Simulation summary

crystal; space group; case; expt.; method; formation energy [eV/atom]
orthorhombic perovskite CaCoO₃; -; -; -; r2SCAN meta-GGA; -1.96
Ca₂FeGaO₅; Ima2, No. 46; -; -; r2SCAN+U; -2.60
TiBeSi; Pnma, No. 62; -; -; r2SCAN meta-GGA; -0.59
Lu3Mg3In3H2; P-62m; no spin; -; r2SCAN meta-GGA; -0.30
Fe₂NiSi₂; C2/m, No. 12; -; -; r2SCAN meta-GGA; -0.29
ordered Cs₀.₅Na₀.₅Cl; R-3m, No. 166; -; -; DFT (PBE); -1.87
LaCoIn₅; P4/mmm, No. 123; -; -; r2SCAN meta-GGA; -0.33
KVCl₃; P6₃/mmc, No. 194; -; KVCl3 (phase not stated): formation enthalpy -235.1 kcal/mol; r2SCAN+rVV10; -2.00
LaTi₂PtAl₅; I4mm, No. 107; -; -; r2SCAN meta-GGA; -0.67
sodium manganese dioxide; I-42d, No. 122; -; -; r2SCAN meta-GGA; -1.88
Ag₂NiO₄; Imma, No. 74; -; -; r2SCAN meta-GGA; -0.42
Sc(CN₂)Cl; Pmma, No. 51; -; -; r2SCAN meta-GGA; -1.24
Co2TeSe3; Pc; -; -; r2SCAN meta-GGA; -0.28
Cs₂ThSe₃; C2/m, No. 12; -; -; r2SCAN+rVV10; -1.82
strontium bromide iodide; P-62m, No. 189; -; -; r2SCAN+rVV10; -2.20
TaMnSb; F-43m, No. 216; -; -; r2SCAN meta-GGA; -0.04
LiAg3Ti2O6; C2/m; -; -; r2SCAN meta-GGA; -2.07
K₂AlCl₄F; P4/mmm, No. 123; -; -; r2SCAN+rVV10; -2.44
Zr₂Se; P6₃/mmc, No. 194; ISPIN = 1; -; DFT (PBE); -0.82
PbF2; P4/nmm; -; PbF2 (orthorhombic, Pnma): formation enthalpy -664 kJ/mol; r2SCANh; -2.53
LiIr₃; P6₃/mmc, No. 194; -; -; r2SCAN meta-GGA; 0.03
CoRuF₈; C2/m, No. 12; -; -; r2SCAN meta-GGA; -1.92
spinel Lu₂CdSe₄; -; -; -; HSE06+D3; -1.69
W₂IrB₂; Fddd, No. 70; -; -; r2SCAN meta-GGA; 0.57